ordered Sn0.5SiGe1.5N4 in Pm
functional: r2SCAN+D3(BJ)-ATM
remark: doubtful: it includes the strain energy of another functional's geometry
energy of mixing from SnSi5N8 and SnGe5N8 in the Pm structure: -2.720 meV/atom